## trigonal HfSeTe (#156), isolated sheet, N = 3 layers
PBE+D3(BJ) results
cleavage energy: 0.48 J/m²

## trigonal ordered GaTe0.5Se0.5 (#156), isolated sheet, N = 3 layers
PBE+D3(BJ) results
cleavage energy: 0.32 J/m²

## trigonal ZrSeTe (#156), isolated sheet, N = 3 layers
PBE+D3(BJ) results
cleavage energy: 0.51 J/m²

## hexagonal NbS2 (niobium disulfide) (#194), isolated sheet, N = 3 layers
PBE+D3(BJ) results
cleavage energy: 0.63 J/m²

## WS3 (P4/ncc), sheet, 1 layer
rev-vdW-DF2 results
cleavage energy: 0.30 J/m²

## orthorhombic germanium selenide, isolated sheet, N = 3 layers
rev-vdW-DF2 results
cleavage energy: 0.50 J/m²

## rhombohedral Nb3Br8 (triniobium octabromide) (#166), isolated sheet, N = 2 layers
PBE+D3(BJ) results
cleavage energy: 0.34 J/m²

## WMoS4 (C2/m), sheet, 2 layers
PBE+D3(BJ) results
cleavage energy: 0.56 J/m²